{"formula": "PdGe32Si31", "sg": "P-43m", "xc": "DFT-r2SCAN", "atomic volume [Å³ per atom]": 21}
{"formula": "Y4GaSe3", "sg": "R-3m", "case": "NSP calculation", "xc": "DFT-r2SCAN", "ΔH_f [eV per atom]": -1.7}
{"formula": "Mg3GaN", "sg": "Pm-3m", "xc": "DFT-HSE06", "computed E_gap [eV]": 0.0}
{"formula": "BaW2O6", "sg": "C2/m", "xc": "DFT-HSE06", "computed E_g (direct) [eV]": 2.57}
{"formula": "In32BP31", "sg": "P-43m", "case": "(100) surface", "xc": "r2SCAN+rVV10", "γ_surf [J/m²]": 1.1}
{"formula": "ZrTc2", "sg": "P63/mmc", "case": "(20-23) surface", "xc": "DFT-PBEsol", "γ_surf [J/m²]": 2.9}
{"formula": "CrRu3", "sg": "P6_3/mmc", "case": "(20-21) facet", "xc": "DFT-r2SCAN", "γ_surf [J/m²]": 2.8}
{"formula": "Ni3Cu", "sg": "Pm-3m", "case": "(221) facet", "xc": "DFT-r2SCAN", "WF [eV]": 4.7}
{"formula": "spinel MgRh2O4", "sg": "Fd-3m", "xc": "DFT-r2SCAN", "computed E_g (direct) [eV]": 1.59}
{"formula": "Ac4Pt3Te", "sg": "Amm2", "xc": "DFT-r2SCAN", "atomic volume [Å³ per atom]": 30}
{"formula": "E-phase TiNiSi", "xc": "DFT-r2SCAN", "magnetic moment [μ_B/atom]": 0.0}
{"formula": "La3Si2O", "sg": "Cmmm", "xc": "r2SCAN+rVV10", "ΔH_f [eV per atom]": -1.5}